Computed values

1. the reaction CH2CHCCHCHCHC* → CHCHCCHCHCHC* + H* on Rh(111): rev-vdW-DF2 (remark: this method missed its lab check) transition-state energy relative to the adsorbed reactant 0.43 eV
2. the reaction Al(C2H5)3* → Al(C2H5)2* + C2H5* on Al-terminated RuAl(100) precovered with 1.9 tmm per nm², 1.07 nm² cell, tmm: trimethylenemethane: rev-vdW-DF2 (remark: this method missed its lab check on clean surfaces' barriers; the barrier may be too high, as the path starts above the reactants' lowest state) transition-state energy relative to the adsorbed reactant 1.14 eV, transition-state energy referenced to the vapor-phase reactant -0.50 eV, ΔΔE_TS (covered − clean, each vs. gas phase) 0.40 eV